We ran r2SCAN+rVV10 on a T-phase (P42/nmc) ZrO2 (110) film with 6 layers of metal ions and vacuum on both sides (indexed in a 3.6 × 3.6 × 5.2 Å basis, double-sided HCl adsorption, 1 per side per 26 Å² cell) (remark: not checked against measurements; the film left that phase as it relaxed, and what it became depends on the search) and found that its slab energy in excess of the bulk crystal and free HCl at 0 K, divided by the total area of both surfaces is 0.443 J m⁻², its E_form from bulk monoclinic P21/c and free molecular HCl at 0 K is 182.9 meV per cation and its ΔE_ads per HCl vs. the bare slab (exothermic if negative) is -2.796 eV.

We ran LDA on r2SCAN+rVV10 geometries on a free-standing (111) film of 5 cation layers cut from polar orthorhombic (Pca21) HfO2 (polar axis c, with 1 HF taken up on each face per 45 Å² cell) (remark: not checked against measurements; includes the effect of the field from its faces' net charge) and found that its slab energy in excess of the bulk crystal and free HF at 0 K, divided by the total area of both surfaces is 0.798 J m⁻², its E_form from bulk monoclinic P21/c and free molecular HF at 0 K is 272.3 meV per cation and its ΔE_ads per HF vs. the bare slab (exothermic if negative) is -2.441 eV.

When a free-standing (112) film of 5 cation layers cut from tetragonal (P42/nmc) Hf0.5Zr0.5O2 (indexed on a 3.6 × 3.6 × 5.2 Å cell, Hf and Zr in alternate planes, bare) is calculated with HSE06 on r2SCAN+rVV10 geometries (remark: not checked against measurements; the film left that phase as it relaxed, and what it became depends on the search), the surface excess energy per unit area relative to the parent crystal, averaged over both sides is 1.525 J m⁻², the excess energy over the monoclinic bulk crystal (space group P21/c) is 822.8 meV per cation and the absolute vacuum-level difference between the two surfaces is 0.00 eV.